Calculated properties

According to GGA-PBEsol, a (001) slab of Ru₂Si (Pnma) (14.8 Å thin film) has a density of states within about 0.2 eV of the Fermi level of 0.835 states/eV per atom.
At the r²SCAN level, a (110) slab of ordered W₀.₅Mo₀.₅Si₂ (Cmme) (5.9 Å thin film) shows a density of states within about 0.2 eV of the Fermi level of 0.527 states/eV per atom.
At the GGA-PBE level, a (110) slab of β-tin (12.6 Å thin film) shows a density of states within about 0.2 eV of the Fermi level of 0.645 states/eV per atom.
At the GGA-PBEsol level, a (110) slab of ordered Hf₀.₅Zr₀.₅N (P4/mmm) (4.5 Å thin film) shows a density of states within about 0.2 eV of the Fermi level of 0.462 states/eV per atom.
At the optB88-vdW level, a (110) slab of B2 iron rhodium (Pm3̄m) (12.8 Å thin film) shows a density of states within about 0.2 eV of the Fermi level of 0.920 states/eV per atom, a spin polarisation near the Fermi level of -71.69 % and a largest spin moment on one atom of 3.234 μB.
At the GGA-PBEsol level, the (100) surface of LaIrSi3 (I4mm) (4.3 Å film) shows a density of states within about 0.2 eV of the Fermi level of 0.645 states/eV per atom.
At the PBE+D3(BJ) level, a free-standing 2D crystal of CdI2-type titanium ditelluride (2-layer) shows a density of states within about 0.2 eV of the Fermi level of 0.469 states/eV per atom.
At the optB88-vdW level, a (110) slab of MoGeSi (I4mm) (4.6 Å thin film) shows a density of states within about 0.2 eV of the Fermi level of 0.700 states/eV per atom.
At the revPBE level, the (001) surface of Pd2Au (Cmcm) (5.9 Å film) shows a density of states within about 0.2 eV of the Fermi level of 1.231 states/eV per atom.
At the revPBE level, a (10-11) film of Mg3Cd (about 7 Å thick, with Au for the outermost Cd) (remark: doubtful: the k-mesh, or the interpolation on it, may be too coarse) shows a density of states within about 0.2 eV of the Fermi level of 0.486 states/eV per atom.
According to PBE+D3(BJ), a free-standing 2D crystal of NbWS₃Se (C2/m) (thickness 1 layer) has a density of states within about 0.2 eV of the Fermi level of 0.565 states/eV per atom.
At the GGA-PBEsol level, Rb₂OsBr₆ (Fm3̄m) shows a density of states within about 0.2 eV of the Fermi level of 0.551 states/eV per atom, a spin polarisation near the Fermi level of -98.25 % and a largest spin moment on one atom of 1.161 μB.
At the LDA level, B1 tantalum carbide shows a density of states within about 0.2 eV of the Fermi level of 0.311 states/eV per atom and a mean Fermi velocity of 9.654 10⁵ m/s.
At the GGA-PBE level, WGeSi (Cmcm) shows a density of states within about 0.2 eV of the Fermi level of 0.179 states/eV per atom, a shear modulus (Hill average) of 159.2 GPa, a Young's modulus (Hill average) of 375.3 GPa, a Poisson's ratio (Hill average) of 0.179, a longitudinal speed of sound in a polycrystal of 6.133 km/s and a transverse speed of sound in a polycrystal of 3.835 km/s.
According to PBE+D3(BJ), a free-standing 2D crystal of MoVS₃Te (Pm) (thickness 1 layer) (remark: doubtful: the average over energy may be far from the value at the Fermi level itself, and can even change the other way) has a density of states within about 0.2 eV of the Fermi level of 0.683 states/eV per atom.
At the LDA level, GeSiCSn (P3m1) shows a density of states within about 0.2 eV of the Fermi level of 0.075 states/eV per atom.